compound & space group & system & method & remark & electron affinity [eV] & experiment \\
\hline
orthorhombic Ca$_4$AuAgN$_2$ & Amm2, no. 38 & (010) face, 7.0 Å thick film & HISS & - & 2.97 & - \\
MgPb6S7 & C2/m & (100) surface, 12.9 Å film & HSEsol & - & 3.12 & - \\
WMo$_3$Se$_4$Te$_4$ & - & point defect Mo$_\text{Se}$ (q = 0) (site 3 of 4) in a sheet, 72-atom simulation cell & PBEsol & doubtful & 4.45 & - \\
BaTiO3 & C2/m & (001) surface, 12.1 Å film & optPBE-vdW & - & 2.66 & BaTiO3 (P4mm): electron affinity 3.82 eV \\
orthorhombic CaHOF & Pmn2$_1$, no. 31 & (010) face, 11.1 Å thick film & HISS & - & 1.11 & - \\
monoclinic K$_2$TiBr$_4$I$_2$ & C2/m, no. 12 & (001) face, 6.2 Å thick film & MS0 & - & 4.45 & - \\
SiSSe & P21/c & sheet, 3 layers & LAK & doubtful: the cell may not be fully relaxed & 3.02 & - \\
monoclinic YInGaN$_3$ & P2$_1$, no. 4 & (100) face, 10.6 Å thick film & HSEsol & - & 4.08 & - \\